{"compound": "MnPtPd2", "space_group": "P4/mmm", "system": "on the lattice of MnPtNi2", "method": "DFT-PBEsol", "average nearest-neighbor distance [Å]": 2.576, "average nearest-neighbor distance at the 12-coordinate Pd site [Å]": 2.577}
{"compound": "MnVLaP₂", "space_group": "I4̄m2", "system": "on the lattice of SrVMnP2", "method": "DFT-PBEsol", "remark": "doubtful", "average nearest-neighbor distance [Å]": 2.505, "average nearest-neighbor distance at the 8-coordinate La site [Å]": 3.137}
{"compound": "In₂SrO₄", "space_group": "R3̄m", "system": "on the lattice of SrBi2O4", "method": "r2SCAN+D3(BJ)", "average nearest-neighbor distance [Å]": 2.208, "d_avg (In site to first-shell neighbours) [Å]": 2.057}
{"compound": "NaFeO2", "space_group": "R-3m", "system": "on the lattice of NaCoO2", "method": "DFT-r2SCAN", "average nearest-neighbor distance [Å]": 2.054, "average nearest-neighbor distance at the 6-coordinate Fe site [Å]": 1.998}
{"compound": "Mo₂W₃N₅", "space_group": "Cm", "system": "+1% biaxial strain in the (001) plane, other dimensions held", "method": "DFT-r2SCAN", "average nearest-neighbor distance [Å]": 2.173, "shortest center-to-vertex distance in the N coordination polyhedron [Å]": 2.141, "longest N–neighbour distance in the first coordination sphere [Å]": 2.280}
{"compound": "Au₄NbMg₃", "space_group": "P4/mmm", "system": "+2% biaxial strain in the (001) plane, other dimensions held", "method": "DFT-r2SCAN", "average nearest-neighbor distance [Å]": 2.869, "shortest center-to-vertex distance in the Au coordination polyhedron [Å]": 2.856, "longest Au–neighbour distance in the first coordination sphere [Å]": 3.171}
{"compound": "Cr₂B₃", "space_group": "Cmcm", "system": "+2.4% shear strain between [100] and [001]", "method": "DFT-r2SCAN", "average nearest-neighbor distance [Å]": 1.901, "shortest center-to-vertex distance in the B coordination polyhedron [Å]": 1.700, "longest B–neighbour distance in the first coordination sphere [Å]": 1.762}
{"compound": "Ag₇Cu", "space_group": "Fm3̄m", "system": "+2% biaxial strain in the (100) plane, other dimensions held", "method": "DFT-r2SCAN", "average nearest-neighbor distance [Å]": 2.866, "shortest center-to-vertex distance in the Ag coordination polyhedron [Å]": 2.866, "longest Ag–neighbour distance in the first coordination sphere [Å]": 2.923}
{"compound": "InCuCoSb", "space_group": "P2/m", "system": "on the lattice of CoAuInSb", "method": "DFT-r2SCAN", "average nearest-neighbor distance [Å]": 2.653, "average nearest-neighbor distance at the 8-coordinate Cu site [Å]": 2.732}
{"compound": "CrS₂", "space_group": "Fmm2", "system": "on the lattice of VS2", "method": "r2SCAN+D3(BJ)", "average nearest-neighbor distance [Å]": 2.314, "average nearest-neighbor distance at the 6-coordinate Cr site [Å]": 2.317}
{"compound": "V₂CuO₆", "space_group": "P1̄", "system": "-2.4% biaxial strain in the (001) plane, other dimensions held", "method": "DFT-HSE06", "average nearest-neighbor distance [Å]": 1.711, "shortest center-to-vertex distance in the V coordination polyhedron [Å]": 1.626, "longest V–neighbour distance in the first coordination sphere [Å]": 1.995}
{"compound": "Bi₂NaLiS₄", "space_group": "P2/m", "system": "on the lattice of LiNaBi2Se4", "method": "DFT-PBEsol", "average nearest-neighbor distance [Å]": 2.889, "average nearest-neighbor distance at the 6-coordinate S site [Å]": 2.925}
{"compound": "InKSe", "space_group": "P2₁/m", "system": "on the lattice of KInPo", "method": "DFT-PBEsol", "average nearest-neighbor distance [Å]": 3.101, "average nearest-neighbor distance at the 2-coordinate Se site [Å]": 2.853}
{"compound": "Tl₄SrBaSe₄", "space_group": "P2/m", "system": "on the lattice of BaSrTl4S4", "method": "r2SCAN+rVV10", "average nearest-neighbor distance [Å]": 3.003, "average nearest-neighbor distance at the 6-coordinate Se site [Å]": 3.054}
{"compound": "La₄GeAsTe₂", "space_group": "P2/m", "system": "+1% biaxial strain in the (010) plane, other dimensions held", "method": "DFT-r2SCAN", "average nearest-neighbor distance [Å]": 3.149, "shortest center-to-vertex distance in the Te coordination polyhedron [Å]": 3.323, "longest Te–neighbour distance in the first coordination sphere [Å]": 3.362}
{"compound": "SnCd₂SSe₂", "space_group": "P3̄m1", "system": "on the lattice of Pb2SnSSe2", "method": "DFT-r2SCAN", "average nearest-neighbor distance [Å]": 2.999, "average nearest-neighbor distance at the 6-coordinate Cd site [Å]": 2.976}